B on the Si site at the (103)[010] symmetric tilt grain boundary in C11b WSi2, 1 solute atom per 1.00 nm² | DFT (r2SCAN) (remark: not checked against measurements) | lowest segregation energy, referenced to a substitutional site in bulk WSi2 (negative values favour segregation): -0.32 eV